Computed values

Task: estimate the r2SCAN+rVV10 result for a bilayer of α-In2Se3 (fourfold side up) on α-In2Se3 (fourfold side down) with its upper layer shifted 5/12 of the cell's long diagonal from AbBcA AcBbA stacking (at -1% biaxial strain, sites lettered from the bottom, anions in capitals, AbBcA BaCcB is at 1/3) (remark: not checked against measurements; a layer's own planes slip at some shifts, so it may keep its form only by symmetry).
Answer: ΔE vs. AbBcA BaCcB stacking 10.37 meV per unit cell, vertical separation between the closest atomic planes of neighboring layers 3.154 angstrom and dipole potential step (upper vacuum relative to lower vacuum) 16.8 mV

Q: What does LDA give for a bilayer of α-In2Se3-type Ga2S3 (fourfold side up) on α-In2Se3-type Ga2S3 (fourfold side down) midway between AbBcA BaCcB and AbBcA CbAaC stacking (site order: bottom to top, uppercase = anion) (remark: not checked against measurements)?
A: The ΔE vs. AbBcA BaCcB stacking is 15.44 meV per unit cell and the vertical separation between the closest atomic planes of neighboring layers is 3.100 angstrom.